SrCO₃ [R3m]
functional: DD-r2SCANH
theoretical band gap: 8.24 eV